RPBE run on Mg diffusion along the Σ19 (331)[1-10] symmetric tilt grain boundary in fcc Al (remark: the same calculation in r2SCAN missed its lab check; may depend on the cell's width) finished: migration barrier of the Mg interstitial or interstitialcy (along [1-10]) = 0.77 eV, migration barrier of the Mg interstitial or interstitialcy (along [11-6]) = 0.98 eV